Calculations on CaTe [F-43m] (at 1.5 GPa) with DFT-PBEsol yield a mean electronic dielectric constant ε_∞ of 4.382, a n_avg (long-wavelength limit, mean over directions) of 2.093 and a Δn (n_e − n_o) of 0.000.

Calculations on LiHfIrPb [F-43m] with DFT-PBEsol (remark: doubtful) yield a mean electronic dielectric constant ε_∞ of 18.77 and a n_avg (long-wavelength limit, mean over directions) of 4.332.